Calculated properties

| Compound | Symmetry | System | Method | Remark | Result |
|---|---|---|---|---|---|
| gadolinium-doped HfO2 in the polar Pca2_1 phase, Gd on 6.25% of cation sites with compensating V_O on 1.56% of O sites | - | (001) film at -3% biaxial strain, one quasi-random Hf30Gd2O63 cell, uniform polarization reversal through the tetragonal structure | r2SCAN+rVV10 | 4f levels left out | V/N_cation at the transition state 32.15 Å3; computed band gap (at the transition state) 4.03 eV |
| •N≡Ga3 dangling bond with an added F, near the interface of Al2O3 on GaN(0001) | - | 1.2 Å into the GaN from interface 2, the N face, (000-1), of GaN against Al2O3 | r²SCAN | one site in one model; the site was built around H, so may be tight; a lower structure may be missing; the passivant doesn't stay bonded at the defect; the defect moves or rebonds away from this site; its depth differs with its charge; not checked against measurements | binding energy (positive if bound) relative to interstitial F 5.1 Å into the GaN, Fermi level at mid-gap of GaN 2.61 eV; fluorine binding energy (> 0 if bound) relative to the interstitial 5.1 Å within GaN, EF at the CBM of GaN 2.61 eV |
| amorphous In-Ga-Zn oxide (In:Ga:Zn = 3:1:1) | - | O atom (bonded to 3 In; 3.58 Å from the defect) at an O vacancy holding one H (charge -1; as H on metal; the missing O was bonded to 2 In and 2 Zn; nearest metals Zn at 1.7 Å, In at 2.2 Å, Zn at 2.3 Å, In at 2.6 Å and Zn at 3.7 Å) | HSE06 on r2SCAN geometries | such values missed their lab check; a learned potential made the glass; it may ionize in a larger cell; metals trap two of the electrons, and in HSE06 such forms are almost never as stable as charge +1 | C_Q(¹⁷O) 5.37 MHz |
| Si0.5Ge0.5(100) 2×1 with a single F bonded to each dimer atom | - | etch step (*Ge)GeF3 + *Ge-F → *Ge + *Ge + GeF4(g) (GeF4 leaving, with a neighbour's F; once the site has reacted with 2 F2), 1.22 nm² cell | r2SCAN+rVV10 | this method missed its lab check on barriers; a higher saddle may lie on the way; one random arrangement of the alloy; the saddle covers only a later part of the step; the saddle covers only part of the step | reverse reaction barrier with the products still adsorbed 0.43 eV |
| a parallel bilayer of CdCl2 on HfSe2 sliding from AbC AbC to AbC BcA stacking | - | sites lettered from the bottom, anions in capitals, strained to a common lattice | optB86b-vdW | not checked against measurements; sensitive to the choice of valence shells | interlayer binding energy, AbC AbC stacking 18.05 meV Å⁻²; sliding barrier relative to AbC AbC stacking 17.98 meV per unit cell; area-normalised sliding barrier from the AbC AbC stacking 1.471 meV Å⁻²; interlayer sliding barrier out of the AbC BcA stacking 8.24 meV per unit cell; maximum restoring shear stress for interlayer sliding away from AbC AbC stacking 310 MPa |
| non-crystalline In–Ga–Zn oxide with [In]:[Ga]:[Zn] = 2:1:3 | - | In atom (neighbours O at 2.06, 2.07, 2.12, 2.28 and 2.51 Å; nearest metal Ga at 2.90 Å; 4.53 Å from the defect) at an O vacancy with one H 2.9 Å away (charge 0; as H on metal; the missing O was bonded to 3 In; the metals nearest to the vacant site are In at 2.1 Å, In at 2.5 Å, In at 2.6 Å, Ga at 2.7 Å and Ga at 3.1 Å) | HSE06 on r2SCAN geometries | not checked against measurements; a learned potential made the glass; the structure isn't a minimum in HSE06; it may ionize in a larger cell; this method's Ga and In couplings were 30 to 70% too small in two measured radicals; the isotropic part lacks core polarization; this form is never the stable one in HSE06 | ¹¹⁵In Fermi contact hyperfine coupling 59.3 MHz; ¹¹⁵In hyperfine coupling tensor principal component (smallest in magnitude) 58.6 MHz; intermediate-magnitude principal value of the ¹¹⁵In hyperfine tensor 58.7 MHz; ¹¹⁵In A-tensor principal value (largest by absolute value) 60.6 MHz |
| wurtzite AlN | P63mc | Co on Al's site, charge -1, spin 3/2, about C3v symmetry, nucleus: Al with 4 N at 1.84 to 1.91 Å, 3.06 Å from the atom with the most spin, mean of 3 alike | PBEsol on HSE06 geometries | the isotropic part lacks core polarization | isotropic component of the aluminum-27 hyperfine interaction 2.12 MHz; ²⁷Al dipolar hyperfine coupling b (A∥ = a_iso + 2b) 0.62 MHz |
| amorphous In-Ga-O with In:Ga = 1:1 | - | O atom (neighbours Ga at 1.89 Å (which has 5 O), Ga at 1.89 Å (4 O), In at 2.10 Å (5 O)), defect-free, quenched sample 6, 1 eV broadening, energy scale calibrated to ZnO's measured peak | r2SCAN with a full core hole | not checked against measurements; a learned potential made the glass | σ_peak (O K-edge absorption, 1st of 2 peaks) 1.08 Mb; σ_abs at O K-edge peak 2 of 2 0.90 Mb |
| rearranged form of bare C54-TiSi2(001), after adsorbing 11.5 N per nm² | - | reaction 1/2 N2(g) → N(surface), 1.57 nm² cell | r2SCAN+rVV10 | not checked against measurements; a rebuilt layer, which a real surface needn't reach | mean differential reaction energy over the range from zero to this coverage -1.71 eV; incremental reaction energy, averaged from 7.7 per nm² up to this coverage -1.82 eV |
| AlGa7As8 | F-43m | silicon-on-gallium substitution (Si_Ga), an ordered alloy, on the 4a site with 4 As neighbours at a mean 2.46 Å | HSE06 + a hydrogenic model with r2SCAN's band mass | spin-orbit coupling matters here, and is left out; this method missed its lab check | (+/0) charge transition level above the VBM 1.48 eV; (+/0) charge transition level below the CBM 0.00 eV |
| C2H4* on rutile SnO2(110) fluorinated with 4.7 on-top and 4.7 bridging F per nm² | - | coverage 0.78 per nm², intact | RPBE-D3//r2SCAN+rVV10 | not checked against measurements; depends on the slab's thickness | energy of adsorption, negative when adsorption is favorable -0.40 eV |
| AlTi2C | P6_3/mmc | migration of the chlorine interstitial, at the highest saddle for diffusion within the (001) plane, Cl next to 3 Al and 3 Ti and 1 C, host Al displaced off the lattice sites | r²SCAN | rough, from a coarse k-mesh | trace of the relaxation volume tensor 10.7 Å3 |
| hexagonal La2O3 | P-3m1 | F on O's site next to N on O's site, charge -1, spin 1/2, on the O site with 6 La at a mean 2.73 Å and the O site with 4 La at a mean 2.39 Å, about Cs symmetry, nucleus: La with 7 O at 2.31 to 2.77 Å, 3.96 Å from the atom with the most spin | HSE06 | hardly checked against measurements for such a metal; this charge is never the stable one; the defect's images may have set the spin's place; the orbital term is left out, and may be large; the isotropic part lacks core polarization | isotropic HFCC for lanthanum-139 15.9 MHz; ¹³⁹La dipolar hyperfine term A_dip (A∥ = A_iso + 2A_dip) 0.39 MHz |
| OH adsorbed on bare ZrN(100) | - | coverage 0.73 per nm², intact | rev-vdW-DF2 | the same calculation in r2SCAN+rVV10 missed its lab check; the program warned about an electronic state | energy of adsorption, negative when adsorption is favorable -4.59 eV |
| reaction Zr(MeCp)(CH3)* → Zr(CH3)* + (MeCp)* on Al-terminated D023-ZrAl3(110) | - | - | r2SCAN+rVV10//rev-vdW-DF2 | this method puts whole depositions too far uphill | reaction energy relative to isolated adsorbed species, without coadsorbate interactions 1.62 eV |
| gaseous InHFCl | - | name: chlorofluorohydridoindium | binary-encounter-Bethe (BEB) theory on G0W0 levels//ωB97X-D3(BJ) | this method missed its lab check | maximum total electron-impact ionization cross section 8.78 Å² |
| amorphous In-Ga-Zn oxide (In:Ga:Zn = 1:3:2) | - | Ga atom (bonded to 4 O and 1 H; to 4 O without the defect; 1.92 Å from the defect) at interstitial H (charge -1; as H on metal; nearest metals Zn at 1.6 Å, Ga at 1.9 Å, Ga at 2.7 Å, Zn at 2.7 Å and Zn at 3.6 Å) | r²SCAN | such values missed their lab check; a learned potential made the glass; usually not the lowest form at this charge | ⁷¹Ga quadrupole coupling C_Q (eQV_zz/h) -27.5 MHz; electric-field-gradient (EFG) asymmetry η 0.14 |
| zinc-blende GaP | F-43m | platinum-on-gallium substitution (Pt_Ga), charge -2, spin 1/2, about Cs symmetry, nucleus: P with 3 Ga at 2.31 to 2.32 Å and 1 Pt at 2.33 Å, 2.33 Å from the atom with the most spin | HSE06 | the isotropic part lacks core polarization | eigenvalue of A(³¹P) closest to zero -5.28 MHz; intermediate-magnitude principal value of the ³¹P hyperfine tensor -18.4 MHz; ³¹P principal hyperfine coupling constant (largest in magnitude) -20.2 MHz |
| a single Au adatom on monolayer 1T-SnS2 | - | unreacted with the surface | PBEsol | the same calculation in r2SCAN+rVV10 missed its lab check; rests on an intact structure that is metastable against reacting with the surface | adatom binding energy Eb, free-atom reference (positive = bound) 1.88 eV |
| aqueous conversion of [Hg(C2O4)2(H2O)2]²⁻ (distorted square pyramidal, singlet, ligand bound by 3 carboxyl O) to [Hg(C2O4)2(H2O)]²⁻ (square pyramidal, singlet, ligand bound by 4 carboxyl O) | - | balanced by liquid water; ligand, in any protonation state: oxalate | ωB97M-V/SMD//B3LYP-D4 with no outer waters | not checked against measurements | standard-state Gibbs free energy change (25 °C) -17.7 kJ/mol |
| sodium- and yttrium-codoped wurtzite ZnO, with 16.7% and 16.7% of cation sites occupied, respectively | - | stress-free, one quasi-random Zn32Na8Y8O48 cell | PBEsol | not checked against measurements | basal-plane static dielectric constant at fixed strain 13.09; ε∥(0) for E ∥ c at fixed strain 15.40 |
| t-HfO2 (101) slab in vacuum (P42/nmc, 6 cation layers) | - | indexed on a 3.6 × 3.6 × 5.2 Å cell, 1×2 cell, bare, doped with 2 La for Hf and 1 O vacancy per 89 Å² cell, dopants in the second cation layer | r2SCAN+rVV10 | not checked against measurements; the doped film is only metastable | average bond-vector change from doping in cation layer 1, counting from the doped side 0.50 Å; average bond-vector change from doping in cation layer 2, counting from the doped side 0.42 Å; average bond-vector change from doping in cation layer 3, counting from the doped side 0.14 Å; average bond-vector change from doping in cation layer 4, counting from the doped side 0.05 Å; average bond-vector change from doping in cation layer 5, counting from the doped side 0.02 Å; average bond-vector change from doping in cation layer 6, counting from the doped side 0.02 Å |
| HfN(100) surface carrying 19.6 adsorbed fluorine atoms per nm², with no adsorbates beforehand | - | 0.81 nm² cell | r2SCAN+rVV10 | a rebuilt layer, which a real surface needn't reach; from a provisional projection; the slab may be too thin | back-bond strength as mean ICOHP before modification, Hf–N bonds that stay intact at surface Hf bonding to 1 added F -3.85 eV; mean ICOHP of remaining hafnium–nitrogen back bonds after the modification at surface Hf attached to 1 added F -4.07 eV |
| non-crystalline SiO2 carrying 4.1 OH per nm² of surface | - | Si atom (in C2H7O2Si; bonded to 2 O and C, and to O of the surface) of the adsorbed product of the step O-SiMe(OMe)2* + H2O → O-SiMe(OH)(OMe)* + MeOH (earlier: SiMe(OMe)3 binds at O-H and loses OMe as MeOH), coverage 0.69 per nm² | r2SCAN ΔSCF on r2SCAN+rVV10 geometries | its lab check passed, but had no case like this; one small patch, and a learned potential made the glass; the surface is metastable, as it has a lower form; the product may have lower forms | Si 2p3/2 BE (vs. E_vac of the adsorbate-free surface, one-point calibration to experiment) 107.83 eV; binding energy offset of the silicon 2p3/2 photoemission peak from the substrate's own peak -1.03 eV; Si 2p3/2 core-level shift excluding final-state screening, relative to the same line of the substrate -1.22 eV; final-state contribution to the Si 2p3/2 core-level shift relative to the substrate peak 0.19 eV |
| monoclinic HfO2 | - | cobalt-on-hafnium substitution (Co_Hf), charge -2, 3 unpaired electrons | PBEsol | - | separation between cobalt and its 4th closest neighboring oxygen atom 2.20 Å; k_stretch(Co–O) for the 4th nearest O 0.1 eV/Å²; separation between cobalt and its 5th closest neighboring oxygen atom 2.24 Å; k_stretch(Co–O) for the 5th nearest O 0.0 eV/Å²; separation between cobalt and its 6th closest neighboring oxygen atom 2.25 Å; k_stretch(Co–O) for the 6th nearest O -0.5 eV/Å² |
| MgF2(110) | - | reaction Mg(PEt3)* + 2 F* → Mg vacancy + MgF2(PEt3)(g) at a top Mg atom (originally bonded to 5 F), 1.58 nm² cell | HSE06-D3(BJ)//r2SCAN+rVV10 | not checked against measurements | ΔE_des of the etch product 6.45 eV |
| additional Cl atom in a-Al60Ti40 | - | in one cell, at the highest saddle of the easiest endless path, with nearby atoms Ti 2.29, Ti 2.30, Ti 2.32, Al 2.39, Al 2.40 Å away | r²SCAN | a learned potential made the glass; no mode is imaginary here, as the unstable one also moves the host | Cl vibrational frequency (frozen host, lowest of three modes) 208 1/cm; intermediate of the three vibrational eigenfrequencies of the Cl atom in a static host 289 1/cm; ω_max of the three Cl vibrational modes in the frozen-host approximation 386 1/cm |
| Si2N2O | Cmc21 | Be migration by the interstitial mechanism, path: the lowest for long-range travel along one line, charge +2 | r²SCAN | a rival form or path lies close; not checked against measurements | migration volume (positive if pressure raises the barrier) -20.7 Å3; biaxial strain sensitivity of the activation energy for migration, (001) plane, tension positive 277 meV/%; change in migration barrier per unit tensile strain, uniaxial stress along [100] -8 meV/% |
| wurtzite GaN | P6_3mc | interstitial iron atom (Fe_i), net spin 4 μB at charge +2 and 3 μB at charge +1 | HISS | from an extrapolated curve; such barriers missed their lab check, and real ones can be far lower | classical h⁺ capture barrier (CCD curve crossing, q_initial = +1) 0.91 eV |
| clean Al(111) surface | - | C atom (in C11H10Co2O5; bonded to 2 C and 2 Co) of the adsorbed product of the step CCTBA → CO* + C11H10Co2O5* (CCTBA dissociates at its Co-C bond), coverage 0.91 per nm² | r2SCAN ΔSCF on r2SCAN+rVV10 geometries | not checked against measurements; the product may have lower forms; a charge-transfer final state, so the main line may lie higher | core-level C 1s binding-energy shift (relative to C bonded to 2 C and 2 Co in gaseous CCTBA, after adding the adsorbate-free surface's work function) -2.00 eV; final-state (screening) part of the C 1s shift (relative to C bonded to 2 C and 2 Co in gaseous CCTBA, after adding the adsorbate-free surface's work function) -2.02 eV |
| ZrS2 | P-3m1 | decohesion between adjacent (10-10) planes, 1T polytype, cut between atomic planes 1.06 Å apart, with S outermost on both sides | r2SCAN+rVV10 | not checked against measurements | relaxed work of separation W_sep in the 1×1 surface cell (both surfaces combined) 1.586 J/m2; rigid W_sep (both faces together, unrelaxed) 2.15 J/m2; maximum traction under rigid separation 14.6 GPa; displacement jump at peak traction 0.53 Å; unrelaxed work of separation per bond broken 1.44 eV |
| an extra Ir atom in amorphous Zn2SiO4 | - | charge +1, mean over cells' lowest sites | r²SCAN | a learned potential made the glass | Ir Bader charge 0.52 e; M_tot 0.0 μB |